Ag2AlZn3 [R-3m] by HSE06 -> mean atomic volume 16 Å^3/atom
AgNbTa [P4/nmm] by PBEsol -> mean atomic volume 17 Å^3/atom